Computed values

| Crystal | Space group | Case | Theory | Remark | Result |
|---|---|---|---|---|---|
| TiSi2 (titanium disilicide) | Fddd, no. 70 | unsupported (010) film with a thickness of 0.62 nm, made, axes labelled so that a is shortest and c longest, 9-layer slab, both surfaces Si-terminated, cut plane 0.72 Å above the next Ti layer, 4.9 N atoms/nm² in an ordered overlayer on the upper surface, T = 300 K, transport along [100], atomic-sphere projection | r2SCAN | partly reconstructed from the ideal cut | proportion of the total ballistic conductance G_bal in atomic plane 6 from the top (a plane of silicon) 3.6 %; proportion of the total ballistic conductance G_bal in atomic plane 7 from the top (a plane of silicon) 3.6 %; proportion of the total ballistic conductance G_bal in atomic plane 8 from the top (a plane of titanium) 37.7 %; proportion of the total ballistic conductance G_bal in atomic plane 9 from the top (a plane of silicon) 5.9 % |
| M-phase (P21/c) HfO2 (001) film with 6 layers of metal ions and vacuum on both sides | - | 2×1 cell, bare, 1 Zr_Hf per 53 Å² cell, dopants in the second cation layer | PBEsol on r2SCAN+rVV10 geometries | not checked against measurements | solution energy (taking up monoclinic ZrO2 and giving off monoclinic HfO2) -0.015 eV per Zr; vacuum-level step change ΔΔE_vac (doped minus undoped, dopant side minus opposite side) -0.02 eV |
| baddeleyite (zirconium dioxide) | - | (Ga_Zr + V_O) complex, charge 0, spin 1/2, on the O site with 3 Zr at a mean 2.09 Å, about C1 symmetry, nucleus: Zr with 6 O at 2.04 to 2.26 Å, with the most spin | PBEsol on HSE06 geometries | this charge is never the stable one | local spin population from Voronoi analysis 0.262 electrons |
| bixbyite indium(III) oxide | - | (N_O + V_In) complex, In site type: 6 × O at mean 2.19 Å, spin polarization 0 μB at q = +2 and 1 μB at q = +1 | HSE06 | it has rearranged away from the named sites; one charge is never the lowest (negative U); such values missed their lab check | reorganisation energy λ for q = +2, starting at the q = +1 equilibrium geometry 1.52 eV; electron–phonon coupling strength (Huang–Rhys factor) in charge state +2, from the geometry of charge state +1 41; effective phonon energy ħΩ in charge state +2, along the +2/+1 configuration coordinate 34 meV; effective phonon energy ħΩ in charge state +1, along the +2/+1 configuration coordinate 37 meV |
| N on O's site near the interface of Al2SiO5 on GaN(0001) | - | 0.8 Å into the amorphous Al2SiO5 from interface 1, the Ga face, (0001), of GaN against Al2SiO5, at a site bonded to 2 Al + 1 Ga, Fermi level at the VBM of GaN, against N2 molecules and O2 molecules | HSE06 | one site in one model; not checked against measurements | formation energy for a defect charge of 0 4.97 eV; formation energy for a defect charge of -1 7.12 eV |
| Ge atom inserted into amorphous AlN | - | mean over the most stable site of each cell | r2SCAN+rVV10 on r2SCAN geometries | not checked against measurements; a learned potential made the glass; a charge between them is left out, as it didn't stay on the guest | transition level (4+/2+) above E_v 0.01 eV |
| ZnO (zinc(II) oxide) | - | (Cu_Zn + S_O) complex, charge +2, spin 1/2, about C1 symmetry, nucleus: O with 4 Zn at 1.94 to 1.99 Å, 5.43 Å from the atom with the most spin | HSE06 | - | p-projected spin magnetization within the atom's PAW sphere 0.009 electrons |
| Ir | Fm-3m | cleavage through a sheet of Be on Ir sites in the (111) plane, 3.91 Be per nm² or 1 per 4 primitive cells of the plane, neutral cell, cut between atomic planes 2.22 Å apart | r2SCAN | - | rigid decohesion energy at an opening of 0.25 Å 0.542 J m-2; rigid decohesion energy at an opening of 0.45 Å 1.344 J m-2; rigid decohesion energy at an opening of 0.65 Å 2.169 J m-2; rigid decohesion energy at an opening of 0.9 Å 3.056 J m-2; rigid decohesion energy at an opening of 1.4 Å 4.227 J m-2; rigid decohesion energy at an opening of 2.2 Å 4.983 J m-2 |